We ran r2SCAN ΔSCF on a Zn atom (neighbours O at 1.92, 1.93 and 2.12 Å; H at 1.63 Å; nearest metal Ga at 3.03 Å; 1.63 Å from the defect) at interstitial H (charge -1; as H on metal; nearest metals Zn at 1.6 Å, In at 1.8 Å, In at 3.4 Å, In at 3.4 Å and Zn at 3.4 Å) in amorphous InGaZnO₄ quenched at 3 K/ps (remark: not checked against measurements; a learned potential made the glass; usually not the lowest form at this charge; includes a lasting rearrangement of the glass; without the cell's charged background, about 0.2 eV higher per unit of positive charge) and found that its core-level Zn 2p binding-energy shift (relative to its element's mean in the defect-free film) is -0.18 eV.
When a Zn atom (with a share of the trapped electrons; neighbours O at 1.97, 2.09 and 2.11 Å; nearest metal Zn at 2.42 Å; 1.53 Å from the defect) at an O vacancy holding one H (charge -1; as H on metal; the missing O was bonded to 4 Zn; nearest metals Zn at 1.5 Å, Zn at 1.7 Å, In at 2.1 Å, Zn at 2.7 Å and Zn at 3.3 Å) in amorphous In-Ga-Zn oxide (In:Ga:Zn = 1:1:4) is calculated with HSE06 ΔSCF on r2SCAN geometries (remark: not checked against measurements; a learned potential made the glass; it may ionize in a larger cell; metals trap two of the electrons, and in HSE06 such forms are almost never as stable as charge +1; without the cell's charged background, about 0.2 eV higher per unit of positive charge), the core-level Zn 2p binding-energy shift (relative to its element's mean in the defect-free film) is -0.37 eV.
We ran PBEsol ΔSCF on r2SCAN geometries on Sb on Zn's site in wurtzite ZnO (P63mc) (charge +3, atom: Zn with 3 O at 1.90 Å, 5.4 Å from the defect) (remark: such values missed their lab check, which had only other elements) and found that its core-level Zn 2p binding-energy shift (relative to the perfect crystal) is 1.57 eV.
We ran HSE06 ΔSCF on r2SCAN geometries on a Zn atom (with a share of the trapped electrons; neighbours O at 2.02, 2.05 and 2.12 Å; nearest metal Ga at 2.34 Å; 1.62 Å from the defect) at an O vacancy (charge 0; the missing O was bonded to 1 Ga and 2 Zn; nearest metals Ga at 1.5 Å, Zn at 1.6 Å, Zn at 2.6 Å, Ga at 2.9 Å and Zn at 3.7 Å) in amorphous InGaZnO_x (In/Ga/Zn molar ratio 1/3/6) (remark: not checked against measurements; a learned potential made the glass; includes a lasting rearrangement of the glass) and found that its core-level Zn 2p binding-energy shift (relative to its element's mean in the defect-free film) is 0.00 eV.